First-principles data

compound, symmetry, method, result
Sc11Ir4In9, #65, DFT (r2SCAN), DOS(EF) 0.45 per eV per atom
BaSrCuSi3, Fmmm, DFT (r2SCAN), V/N 24.0 Å^3/atom
CaPdAl2, #62, DFT (r2SCAN), nearest-neighbour bond length d(Pd–Al) 2.54 Å; nearest-neighbour bond length d(Ca–Pd) 2.91 Å
SrPd2In4, #62, DFT (r2SCAN), electric field gradient Vzz at Sr 3.63 ×10²¹ V/m²; EFG asymmetry (Sr) 0.75; abs(CQ) for Sr 26.8 MHz; highest Sr NQR frequency 4.25 MHz